r2SCAN+rVV10 run on a-SiO2 with 4.1 OH/nm², reaction O-H* + O-SnBr3* → (O)2SnBr2* + HBr (later ligand exchange; following O-H* + SnBr4 → O-SnBr3* + HBr; the grafted Sn is bonded to one O of the surface), 1.45 nm² supercell (remark: one patch of a glass that a learned potential made) finished: zero-point energy difference between transition state and initial state = -0.14 eV, ZPE(separated products) − ZPE(initial state) = -0.15 eV
hybrid DFT (HSE06) run on alpha-arsenic triselenide, Cr_{i} finished: nearest-neighbour Cr–Se distance, charge state +2 = 2.57 angstrom, nearest-neighbour Cr–Se distance, charge state +1 = 2.65 angstrom, nearest-neighbour Cr–Se distance, charge state -2 = 2.49 angstrom
HSE06 on r2SCAN geometries run on GaAs in F-43m, ordered alloy with Cd on 1 of 8 Ga sites, neutral Ga7CdAs8 cell of symmetry F-43m, in shear on (111) along [11-2], other stresses relaxed (remark: not checked against measurements; a rough estimate, from a coarse k-mesh; earlier instabilities weren't tested) finished: ideal shear strength (estimated at the r2SCAN peak strain) = 6.11 GPa
rev-vdW-DF2 run on hydroxylated wurtzite ZnO(0001), with 5.6 bridging OH per nm², ordered monolayer of the silanetriol C10H7F17O3Si (O-H* + R-Si(OH)3 → O-Si(OH)2R* + H2O, R = 1H,1H,2H,2H-perfluorodecyl), 2-molecule cell, 2.22 molecules/nm² (remark: this kind of calculation missed its lab check; the polar slab has an unscreened field; such changes were mostly too negative; the silanes aren't cross-linked; protons moved, so the layer isn't quite the equation's product; includes a rearrangement of the surface) finished: coating-induced work function change Δφ from the vacuum level shift under flat-band conditions = 2.46 eV
HSE06 on r2SCAN geometries run on amorphous gallium zinc oxide with an atomic Ga:Zn ratio of 2:1, Zn atom (bonded to 4 O at 1.90 to 2.14 Å), quenched sample no. 5, free of defects (remark: such values missed their lab check; a learned potential made the glass) finished: nuclear quadrupole coupling constant C_Q of ⁶⁷Zn = 29.6 MHz
rev-vdW-DF2 run on IrH(PF3)3 on P-precovered Ir(111) (5.0 P/nm²), supercell area of 1.61 nm² (remark: this method missed its lab check on clean surfaces) finished: formation energy relative to Ir(s), HF(g), PH3(g) and H2(g) = -6.62 eV, ΔE_ads relative to the clean surface (positive = weaker adsorption) = 1.60 eV
CCSD(T)//ωB97X-D3(BJ) run on dissociation of FeBr2(CO)2 into FeBr(CO)2 and Br in the gas phase (remark: not checked against measurements; a ground state's spin is unsure) finished: bond dissociation energy at 0 K = 2.88 eV
PBEsol at r2SCAN's lattice run on hexagonal lanthanum oxide in #164, (Si_{La} + Sr_{La}) complex, charge 0, C1 but nearly Cs symmetry, local vibrational mode: the 2nd highest of 4 (remark: its lab check passed, but had no case like this) finished: harmonic frequency ω = 825 cm^-1
DFT (r2SCAN) run on B_Ti in a-Ru50Ti50, averaged over sites (remark: not checked against measurements; a learned potential made the glass; only 1 site gave a value) finished: E_sub with μ_B and μ_Ti set to the bulk elements = 1.36 eV
DFT (r2SCAN) run on α-alumina, (C_{Al} + La_{Al}) complex, charge state +1 finished: Bader charge of one O atom 1.2 Å from the defect center = -1.36 e, Bader charge of one O atom 1.8 Å from the defect center = -1.50 e, Bader charge of one O atom 2.1 Å from the defect center = -1.38 e, mean Bader charge per atom for 2 O atoms lying 2.4 Å from the defect center = -1.63 e, Bader charge of one O atom 2.7 Å from the defect center = -1.39 e, Bader charge of one O atom 2.9 Å from the defect center = -1.59 e
finite-field PBEsol run on hydroxyl-terminated monoclinic HfO2(-111) with 2.3 terminal and 2.3 bridged OH per nm², those unreacted O-H bonds that were held in place (3 per cell) around the step O-H* + O-HfCl3* → (O)2HfCl2* + HCl (earlier: HfCl4 binds at O-H and loses Cl as HCl), 1.3 nm² surface cell (remark: not checked against measurements; each bond is taken as a local mode) finished: total stretching-mode intensity I_IR before the reaction step (surface-normal field) = 54 km/mol
DFT (LDA) run on a bilayer of MoSiGeN4 (N-Si-N-Mo-N-Ge-N from the bottom) on WSi2N4 in AbBcBbA AcCbCcA stacking, sites lettered from the bottom, anions in capitals, strained to a common lattice (remark: not checked against measurements) finished: E − E(AbBcBbA BaAcAaB) = 67.02 meV per unit cell, perpendicular distance between facing atomic planes of neighbouring layers = 3.617 angstrom, electrostatic potential of the top vacuum region relative to the bottom one = -563.6 mV